DFT results

r²SCAN run on Li₆Eu₅Sn₉ (Cmcm, No. 63) finished: ⟨V_Bader⟩(Li) = 4.1 Å3, ⟨V_Bader⟩(Eu) = 23.1 Å3, ⟨V_Bader⟩(Sn) = 42.3 Å3
r²SCAN run on MnPt₆Sb (P4/mmm, No. 123) finished: ⟨V_Bader⟩(Mn) = 9.7 Å3, ⟨V_Bader⟩(Pt) = 17.0 Å3, ⟨V_Bader⟩(Sb) = 14.9 Å3